Simulation summary

Q: What does r²SCAN give for a (010)-oriented surface of Ag₂CdSiTe₃S (Cm, #8)?
A: The surface energy is 0.4 J/m².

Q: What does r²SCAN give for a (010)-oriented surface of orthorhombic magnesium germanium nitride (Pna2₁, #33)?
A: The surface energy is 1.9 J/m².

Task: estimate the r²SCAN result for a (210)-oriented surface of Ti₃Al₂O (P4₁32, #213).
Answer: surface energy 2.1 J/m²

Task: estimate the r²SCAN result for a (110)-oriented surface of Heusler Co₂TiSn (Fm3̄m, #225).
Answer: surface energy 2.0 J/m²

Task: estimate the r²SCAN result for a (201)-oriented surface of LiAu₂Si (Pnma, #62).
Answer: surface energy 0.7 J/m²

Task: estimate the r²SCAN result for a (11̄0)-oriented surface of Mg₁₆Sn₈Ge₈SbP₃₁ (P1, #1).
Answer: surface energy 0.8 J/m²

Task: estimate the r²SCAN result for a (010)-oriented surface of Ga₁₆Sn₇OsO₃₂ (Cm, #8).
Answer: surface energy 0.8 J/m²

Task: estimate the r2SCAN+rVV10 result for a (110)-oriented surface of K₂CuSb (Cmcm, #63).
Answer: surface energy 0.4 J/m²

Q: What does r²SCAN give for a (112̄3)-oriented surface of Ni₆ZnGa₈ (R3̄, #148) (treated as non-magnetic)?
A: The surface energy is 1.4 J/m².

Q: What does r²SCAN give for the (10-10) surface of Li2Sc3Pt3 (P63/mcm)?
A: The surface energy is 1.2 J/m².

Task: estimate the r²SCAN result for a (301)-oriented surface of Na₅TbMo₄O₁₆ (I4₁/a, #88) (remark: perhaps lowered by a distortion).
Answer: surface energy 0.5 J/m²

Task: estimate the r2SCAN+rVV10 result for a (101̄)-oriented surface of SrPt₂As₂ (P2₁/c, #14).
Answer: surface energy 0.9 J/m²

Q: What does r²SCAN give for the (100) surface of Ag4As2O5 (Pnna)?
A: The surface energy is 0.1 J/m².

Q: What does r²SCAN give for the (111) surface of Ca2CeO4 (Pbam)?
A: The surface energy is 1.0 J/m².

Q: What does r2SCAN+rVV10 give for a (101)-oriented surface of BaLaCuSe₃ (Pnma, #62)?
A: The surface energy is 0.7 J/m².

Task: estimate the r2SCAN+rVV10 result for a (101̄0)-oriented surface of CaNi₃Al₂ (P6/mmm, #191) (treated as non-magnetic).
Answer: surface energy 1.8 J/m²